Calculated properties

clean Ru(0001), surface Ru atom (bonded to 9 Ru, and to 2 C of the adsorbate; 0.2 Å above the adsorbate-free surface's top heavy atom; one of 2 alike) beside intact adsorbed dicobalt hexacarbonyl tert-butylacetylene, θ = 0.63 nm⁻²; RPBE ΔSCF on r2SCAN+rVV10 geometries (remark: its lab check passed, but had no case like this; partly dissociated, with a bond stretched by over 18%); core-level Ru 3d5/2 binding energy (from the Fermi level, calibrated to one measured line) 279.74 eV; core-level Ru 3d5/2 binding-energy shift (relative to the substrate's own line) -0.26 eV